According to r²SCAN+U, Li2Mg2Ni2IrO8 [Cmm2] has a net spin moment of 0.00 μB/atom.

At the r²SCAN+rVV10 level, CdMg2SeS2 [Cmc2_1] shows a net spin moment of 0.00 μB/atom.

According to r²SCAN, Co3ThY5C6 [Imm2] has a net spin moment of 0.00 μB/atom.

According to r²SCAN, Ru2Cu2O5 [Pmmn] has a net spin moment of 0.00 μB/atom.

According to r²SCAN+rVV10, Co3NbP2 [Ama2] has a net spin moment of 0.39 μB/atom.

At the r²SCAN level, CoBaTe3 [P2_1/c] shows a net spin moment of 0.00 μB/atom.

At the r²SCAN+rVV10 level, In2AgSbTe2 [I-4m2] shows a net spin moment of 0.00 μB/atom.

According to r²SCAN, MnTi4C3 [P6_3/mmc] has a net spin moment of 0.00 μB/atom.

According to r²SCAN, GaNb3C [Cmcm] has a net spin moment of 0.00 μB/atom.

According to r²SCAN, AlAu3O4 [Cmmm] has a net spin moment of 0.00 μB/atom.

According to r²SCAN+rVV10, Tl2Pm3Ca3ON [R3m] (remark: 4f moments left out) has a net spin moment of 0.00 μB/atom.

At the r²SCAN level, half-Heusler CuMgSb shows a net spin moment of 0.00 μB/atom.

At the r²SCAN level, AlMgSr2N3 [P2_1/c] shows a net spin moment of 0.00 μB/atom.

At the r²SCAN+rVV10 level, Sn2ZrHfO6 [R-3m] shows a net spin moment of 0.00 μB/atom.

According to r²SCAN+U+rVV10, Mn6CdLi7Se7Br7 [P3] has a net spin moment of 0.00 μB/atom.

At the r²SCAN+rVV10 level, Mg2S2O4 [P2_1/c] shows a net spin moment of 0.00 μB/atom.

According to r²SCAN+U, ZrNiZnO5 [Pbam] has a net spin moment of 0.00 μB/atom.

According to r²SCAN+U, MnO [P42/mnm] has a net spin moment of 0.00 μB/atom.

At the r²SCAN level, CoReTi2 [Fm-3m] shows a net spin moment of 0.00 μB/atom.

At the r²SCAN level, Li2TaO3 [Cmcm] shows a net spin moment of 0.00 μB/atom.

At the r²SCAN+rVV10 level, MoThHgSe6 [P-62c] shows a net spin moment of 0.00 μB/atom.

At the r²SCAN+rVV10 level, Y2TiO7 [P2_12_12_1] shows a net spin moment of 0.00 μB/atom.

According to r²SCAN, WBO4 [I41/amd] has a net spin moment of 0.00 μB/atom.

At the r²SCAN+rVV10 level, Ag3Co3Sb4 [Pm] (remark: the magnetic order is undecided) shows a net spin moment of 0.00 μB/atom.